DFT results

hexagonal Na6AgAuO2 (space group P-6m2) / SevenNet-0 (machine-learned potential) (remark: without LO-TO splitting) / highest optical phonon frequency at Γ: 487 cm^-1
monoclinic SrAsH (space group P21/m) / HSE06 (remark: without LO-TO splitting) / highest optical phonon frequency at Γ: 2002 cm^-1